According to PET-OMAD-S (machine-learned potential), Pb2Bi (P6/mmm) has a lowest zone-center optical phonon frequency (negative if imaginary) of -38.22 cm^-1.
According to MACE-MPA-0+D3(BJ) (machine-learned potential), Cs3TaNb2O9 (P4mm) has a lowest zone-center optical phonon frequency (negative if imaginary) of 34.26 cm^-1.